{"compound": "B5O9Y", "space_group": "P21/c, no. 14", "method": "r2SCAN + spin-orbit coupling", "valence spin splitting [meV]": 0.00, "valence spin splitting coefficient α [eV Å]": 0.00, "conduction spin splitting [meV]": 0.00, "conduction spin splitting coefficient α [eV Å]": 0.00}
{"compound": "SrYAgTeSe2", "space_group": "Cmcm", "method": "r2SCAN + spin-orbit coupling", "valence spin splitting [meV]": 0.00, "valence spin splitting coefficient α [eV Å]": 0.00, "conduction spin splitting [meV]": 0.00, "conduction spin splitting coefficient α [eV Å]": 0.00}
{"compound": "K2Na4BiSb", "space_group": "P-6m2", "method": "r2SCAN + spin-orbit coupling", "valence spin splitting [meV]": 0.00, "conduction spin splitting [meV]": 0.00}
{"compound": "F4La2Se", "space_group": "P42/mnm, no. 136", "method": "r2SCAN + spin-orbit coupling", "valence spin splitting [meV]": 0.00, "valence spin splitting coefficient α [eV Å]": 0.00, "conduction spin splitting [meV]": 0.00, "conduction spin splitting coefficient α [eV Å]": 0.00}
{"compound": "TlSrScBr6", "space_group": "P-31c", "method": "r2SCAN + spin-orbit coupling", "valence spin splitting [meV]": 0.00, "valence spin splitting coefficient α [eV Å]": 0.00, "conduction spin splitting [meV]": 0.00, "conduction spin splitting coefficient α [eV Å]": 0.00}
{"compound": "Ge2P3RbSi", "space_group": "Pmc21, no. 26", "method": "r2SCAN + spin-orbit coupling", "valence spin splitting [meV]": 0.00, "conduction spin splitting [meV]": 0.00}
{"compound": "C5H9N2NaO6", "space_group": "P-1, no. 2", "method": "r2SCAN + spin-orbit coupling", "valence spin splitting [meV]": 0.00, "valence spin splitting coefficient α [eV Å]": 0.00, "conduction spin splitting [meV]": 0.00, "conduction spin splitting coefficient α [eV Å]": 0.00}
{"compound": "Be3O4Ra", "space_group": "P-62c, no. 190", "method": "r2SCAN + spin-orbit coupling", "valence spin splitting [meV]": 0.00, "conduction spin splitting [meV]": 0.00}
{"compound": "PaS4Sc", "space_group": "C2/m, no. 12", "method": "r2SCAN + spin-orbit coupling", "valence spin splitting [meV]": 0.00, "valence spin splitting coefficient α [eV Å]": 0.00, "conduction spin splitting [meV]": 0.00, "conduction spin splitting coefficient α [eV Å]": 0.00}
{"compound": "Br2ILi3", "space_group": "Imm2, no. 44", "method": "r2SCAN + spin-orbit coupling", "valence spin splitting [meV]": 0.00, "conduction spin splitting [meV]": 0.00}
{"compound": "AsCl6NaTl2", "space_group": "R-3, no. 148", "method": "r2SCAN + spin-orbit coupling", "valence spin splitting [meV]": 0.00, "valence spin splitting coefficient α [eV Å]": 0.00, "conduction spin splitting [meV]": 0.00, "conduction spin splitting coefficient α [eV Å]": 0.00}
{"compound": "Cl4Ti", "space_group": "P21/c, no. 14", "method": "r2SCAN + spin-orbit coupling", "valence spin splitting [meV]": 0.00, "valence spin splitting coefficient α [eV Å]": 0.00, "conduction spin splitting [meV]": 0.00, "conduction spin splitting coefficient α [eV Å]": 0.00}
{"compound": "Mg2O6SnTi", "space_group": "R3, no. 146", "method": "r2SCAN + spin-orbit coupling", "valence spin splitting [meV]": 20, "conduction spin splitting [meV]": 0.00}
{"compound": "Rb2RhF5", "space_group": "P4/mmm", "method": "r2SCAN + spin-orbit coupling", "valence spin splitting [meV]": 0.00, "valence spin splitting coefficient α [eV Å]": 0.00, "conduction spin splitting [meV]": 0.00, "conduction spin splitting coefficient α [eV Å]": 0.00}
{"compound": "Rb2PaTaO6", "space_group": "P4mm", "method": "r2SCAN + spin-orbit coupling", "valence spin splitting [meV]": 100, "valence spin splitting coefficient α [eV Å]": 0.50, "conduction spin splitting [meV]": 9}
{"compound": "Cl6InKPb2", "space_group": "R3, no. 146", "method": "r2SCAN + spin-orbit coupling", "valence spin splitting [meV]": 0.00, "conduction spin splitting [meV]": 390, "conduction spin splitting coefficient α [eV Å]": 1.5}